Q: What does DFT (r2SCAN) give for TaCoRh2 (P4/mmm)?
A: The Ta magnetic moment is -0.21 μB, the Co magnetic moment is 1.70 μB and the Rh magnetic moment is 0.18 μB.

Q: What does r2SCAN+rVV10 give for Cs2LiGdI6 (Fm-3m)?
A: The Gd magnetic moment is 7.00 μB.

Task: estimate the r2SCAN+rVV10 result for CuSO4·3H2O (Cc).
Answer: Cu magnetic moment 0.74 μB

Task: estimate the r2SCAN+U result for tetragonal Cs3F8Mo (I-42m, no. 121).
Answer: Mo magnetic moment 0.61 μB

Q: What does DFT (r2SCAN) give for orthorhombic CoFe14Zn (Cmmm, no. 65)?
A: The Co magnetic moment is 1.93 μB and the Zn magnetic moment is -0.09 μB.

Q: What does r2SCAN+rVV10 give for tetragonal Ag2MgSbSe4 (I-4, no. 82)?
A: The Sb magnetic moment is 0.05 μB and the Se magnetic moment is 0.08 μB.

Task: estimate the DFT (r2SCAN) result for rhombohedral CuO8Se2Tl (R-3, no. 148).
Answer: Cu magnetic moment 1.05 μB

Task: estimate the r2SCAN+rVV10 result for orthorhombic NiSb5Y10 (Pmc2_1, no. 26).
Answer: Ni magnetic moment 0.06 μB

Task: estimate the DFT (r2SCAN) result for tetragonal As2Ce2Li2O (I4/mmm, no. 139).
Answer: Ce magnetic moment 0.87 μB and As magnetic moment -0.03 μB

Task: estimate the DFT (r2SCAN) result for K4HgPu3O12 (Im-3m).
Answer: Hg magnetic moment -0.04 μB and Pu magnetic moment 1.96 μB

Task: estimate the r2SCAN+rVV10 result for monoclinic K3RbTe6U2 (C2/m, no. 12).
Answer: U magnetic moment 2.25 μB

Task: estimate the r2SCAN+U result for rhombohedral O7PV3 (R3m, no. 160).
Answer: V magnetic moment 1.52 μB